DFT results

At the r2SCAN level, the O-site F dopant in a-InGaZnO4 (270 K/ps quench) (Q = +1, fluoride ion, CN = 2, F–Ga/F–In distances 1.90/2.24 Å) (remark: a learned potential made the glass) shows a highest harmonic wavenumber of the defect's atoms, with the host held of 430 cm-1 and a Bader charge of that F of -0.78 e.